First-principles data

Crystal, Symmetry, Case, Functional, Remark, Result
Co2GaGe2 (0001) surface, P-3m1, 18.9-Å-thick slab, DFT-PBEsol, -, γ_surf 1.27 J/m2
ordered W0.75Mo0.25S1.25Te0.75, Cm, -, PBEsol+DMFT, -, largest local d moment surviving at long times in the paramagnet 0.044 μB; maximum equal-time d-shell moment 1.739 μB
ordered Sc2CS0.5Se0.5, P-6m2, -, DFT-r2SCAN, -, unit-cell parameter a 3.477 angstrom; unit-cell parameter c 12.11 angstrom
LuCuAs2, P4/nmm, "Mn dopant on a Cu site, substitution level 1/8", DFT-PBEsol, doubtful, substitutional energy 0.18 eV
NaZnHgGaO4, I-4, -, DFT-PBEsol, -, polycrystalline P-wave velocity 4.470 km s⁻¹; polycrystalline shear wave velocity 2.001 km s⁻¹; θD^el 281.1 K
AgCuCdSiTe4, I-4, "Ga dopant on a Si site, substitution level 1/5", DFT-r2SCAN, -, unit-cell parameter a 6.264 angstrom; unit-cell parameter c 12.13 angstrom; average bond length at the dopant site (4 nearest neighbors) 2.631 angstrom; lattice volume change on a per-atom basis 0.220 %
AgInSn3 (001) surface, C2/m, 5.8-Å-thick slab, r²SCAN+SOC, doubtful, average DOS within approximately ±0.2 eV of the Fermi level 0.377 states/eV per atom
RbHgF2Br (010) surface, P21/m, 9.7-Å-thick slab, HSE12s, -, theoretical band-gap energy 4.13 eV
MnNiCu2, I4/mmm, -, HSE12s, -, theoretical band-gap energy 0.00 eV
AgIn2PSe2, I-4m2, "(100) surface, 4.2 Å film", DFT-HSE06, -, IP 5.07 eV
VWMoRu, F-43m, "(110) surface, 4.3 Å film", SevenNet-l3i5 (machine-learned potential), -, γ_surf 2.08 J/m2
ZnIn2TiO6, R3, "Se dopant on an O site (3-fold site), substitution level 1/24", r²SCAN+rVV10, -, theoretical largest energy gap near the Fermi level 2.213 eV; theoretical gap between the highest occupied and lowest unoccupied levels 2.213 eV
ordered In0.8Al0.2As0.2Sb0.8, I-4m2, -, DFT-HSE06, -, theoretical band-gap energy 0.53 eV
TiV4Cr, C2/m, "(010) surface, 4.1 Å film", r²SCAN+rVV10, -, electron work function 4.52 eV
Ir2RhSn4, P1, -, DFT (LDA), -, average DOS within approximately ±0.4 eV of the Fermi level 0.550 states/eV per atom
CuAsSe2 (100) surface, Pna21, 11.4-Å-thick slab, DFT-r2SCAN, doubtful: the cell's symmetry or starting geometry may have kept it from a lower structure, mean NN distance 2.383 angstrom; film thickness (nucleus to nucleus) 9.677 angstrom; min. internuclear distance 2.350 angstrom